Simulation summary

tetragonal GeC (space group P4$_{2}$/mnm, #136) | r²SCAN (remark: doubtful) | electron effective mass: 0.38 m₀
orthorhombic IrAsTe (space group Pca2$_{1}$, #29) | r2SCAN+D3(BJ) | electron effective mass: 0.72 m₀